First-principles data

OH-terminated α-cristobalite SiO2(101) bearing 4.9 single Si–OH groups per square nanometer, C atom (in C2H5Cl3W; bonded to 3 H and C) of the adsorbed product of the step O-WCl4* + BEt3 → O-WEtCl3* + BEt2Cl (earlier: WCl5 binds at O-H and loses Cl as HCl), adsorption density 0.61 nm⁻² by PBEsol ΔSCF on r2SCAN+rVV10 geometries (remark: not checked against measurements; the product may have lower forms) -> core-level C 1s binding-energy shift (relative to C bonded to 3 H and C in gaseous BEt3) -0.16 eV
bare, unpassivated (-111) surface of the monoclinic polymorph of HfO2, C atom (in C8H24N4Ta; bonded to 3 H and N; one of 8 alike) of the adsorbed product of the step Ta(NMe2)5 → Ta(NMe2)4* + NMe2*, adsorption density 0.76 nm⁻² by HSE06 ΔSCF on r2SCAN+rVV10 geometries (remark: not checked against measurements; the product may have lower forms) -> shift of the C 1s binding energy relative to C bonded to 3 H and N in gaseous Ta(NMe2)5 0.27 eV
amorphous Al2O3 surface at a coverage of 7.2 F atoms per nm², C atom (bonded to H, 2 C and Pt; one of 3 alike) of intact adsorbed Pt(MeCp)Me3, adsorption density 0.90 nm⁻² by HSE06 ΔSCF on r2SCAN+rVV10 geometries (remark: not checked against measurements; one small patch, and a learned potential made the glass; the surface is metastable, as it has a lower form) -> core-level C 1s binding-energy shift (relative to C bonded to H, 2 C and Pt in gaseous Pt(MeCp)Me3, a mean over 3 such atoms) 0.68 eV
SiO2/4H-SiC(1-100), C atom (bonded to 3 Si at 1.79 to 1.80 Å; 1.7 Å from the defect's centre; 0.4 Å into the 4H-SiC from the interface) at interstitial H (charge -1; 1.2 Å into the amorphous SiO2 from the interface) in a stack by PBEsol ΔSCF on HSE06 geometries (remark: atoms' shifts narrowly missed their lab check; one small model of the interface; its carriers may lie in a trap of the stack's own; the H stays a proton, with its electrons on the stack's own atoms) -> C 1s BE shift (reference: mean peak position inside defect-free 4H-SiC) -1.91 eV, initial-state C 1s CLS vs. the mean line of the defect-free 4H-SiC interior -1.98 eV, C 1s CLS, final-state part (ref. mean line inside defect-free 4H-SiC) 0.07 eV